Calculated properties

Ba3SmRu2O9 (P63/mmc, no. 194) by r²SCAN -> modulus of rigidity 47.4 GPa, elastic modulus 126 GPa, Poisson's ratio 0.33, ρ_calc 6.71 g/cc, bulk modulus of elasticity 127 GPa, universal elastic anisotropy (AU) 0.35
Zn2Ga2Bi (I4/mmm, no. 139) by r²SCAN -> Zn 3d PDOS per atom integrated over occupied states 9.9, band center ε_3d − EF of occupied Zn states -7.79 eV, Ga 4s PDOS per atom integrated over occupied states 1.4, band center ε_4s − EF of occupied Ga states -5.86 eV, Ga 4p PDOS per atom integrated over occupied states 2.3, band center ε_4p − EF of occupied Ga states -4.02 eV
Sc3NiIr2Sn3 (P-62m, no. 189) by r²SCAN -> reflectivity (450 nm) 46 %, reflectivity (550 nm) 46 %, reflectivity (633 nm) 50 %, reflectivity (650 nm) 51 %
Ti3V3Ge5 (C2/m, no. 12) by r²SCAN -> mean Bader effective charge QB of Ti 1.24 e, mean Bader effective charge QB of V 0.79 e, mean Bader effective charge QB of Ge -1.22 e
TlIn2PuI6 (R3) by r²SCAN+rVV10 -> electron effective mass 30.00 m_e
La4PtAg3 (P4/mmm, no. 123) by r²SCAN -> interband contribution to ε2 at 0.5 eV 63, interband contribution to ε2 at 0.75 eV 29, interband contribution to ε2 at 1 eV 18, interband contribution to ε2 at 1.25 eV 14, interband contribution to ε2 at 1.5 eV 14, interband contribution to ε2 at 2 eV 12
BaNiGa3 (Cmcm, no. 63) by r²SCAN -> elastic tensor component C44 34.2 GPa, elastic tensor component C55 35.1 GPa, elastic tensor component C66 37.6 GPa
Sr3YTi2O9 (P-3m1) by r²SCAN -> volume 13.5 Å³ per atom
MoNi14Ga (P4/mmm, no. 123) by r²SCAN -> mean Bader effective charge QB of Mo 0.74 e, mean Bader effective charge QB of Ni -0.09 e, mean Bader effective charge QB of Ga 0.50 e
CeCoPa2O8 (P2/m, no. 10) by r²SCAN+U -> electric field gradient Vzz at Co 6.08 ×10²¹ V/m², η of the EFG at Co 0.83, magnitude of e²qQ/h at the Co site 61.7 MHz, highest nuclear quadrupole resonance frequency of cobalt 12.2 MHz
Sr3Pd8In (R3m, no. 160) by r²SCAN -> mean Bader effective charge QB of Sr 1.33 e, mean Bader effective charge QB of Pd -0.55 e, mean Bader effective charge QB of In 0.41 e
CuPdSe2 (Pmna, no. 53) by r²SCAN -> electronic density of states at the Fermi level N(EF) 0.29 per eV per atom
Pd3Cu4Au (P4/mmm, no. 123) by r²SCAN -> incompressibility 170 GPa
Ca2NbPt3Si4 (P-4m2, no. 115) by r²SCAN -> color coordinate L* 81, a* value -4, yellowness (b*) 7, chroma (C*ab) 8
Ag2Au2Zn (C2/c, no. 15) by r²SCAN -> ε1 at 633 nm -21, ε2 at 633 nm 6.2
Nb2PtTe6 (C2/m, no. 12) by r²SCAN+rVV10 -> mean Bader effective charge QB of Pt -0.46 e, mean Bader effective charge QB of Nb 1.26 e, mean Bader effective charge QB of Te -0.34 e
NiSbF (Pmn21, no. 31) by r²SCAN -> electric field gradient Vzz at Ni -2.79 ×10²¹ V/m², η of the EFG at Ni 0.85, magnitude of e²qQ/h at the Ni site 10.9 MHz, highest nuclear quadrupole resonance frequency of nickel 6.09 MHz, electric field gradient Vzz at Sb -33.0 ×10²¹ V/m², η of the EFG at Sb 0.42
Ba2MgPuO6 (Fm-3m, no. 225) by r²SCAN -> net spin moment 0.00 μB per atom
Co3Pt4Cu (P4/mmm) by r²SCAN -> Js 0.83 T, P(EF) -53 %
C12H22Er2O23 (P1, no. 1) by r²SCAN+rVV10 -> effective mass of holes at an angle of 8° to [1−10] 8.2 m_e, effective mass of holes at an angle of 28° to [110] 36 m_e
Sr2NiRh2 (Cmce) by r²SCAN -> net spin moment 0.00 μB per atom
GeIrS (P21/c, no. 14) by r²SCAN -> electron effective mass along the b axis 0.59 m_e, electron mass 4° off the [101] direction 0.89 m_e, electron mass 6° off the [10−1] direction 1.2 m_e
NiFeCrO4 (P21, no. 4) by r²SCAN+U -> electron density-of-states effective mass 5.4 m_e, CB effective density of states at 300 K 3.2e+20 cm⁻³, CB1–CB2 separation within the CBM spin channel 0.00 eV, absolute energy difference between the majority- and minority-spin conduction band edges 0.54 eV, hole mass 6.0 m_e, valence-band density-of-states effective mass 4.1 m_e
BaPdPtIn5 (Imm2, no. 44) by r²SCAN -> ratio of absorption cross-section to particle volume for a small sphere suspended in water at wavelengths of 400 to 700 nm 20 μm²/μm³, ratio of absorption cross-section to particle volume for a small sphere suspended in water at wavelengths of 700 to 1350 nm 3.6 μm²/μm³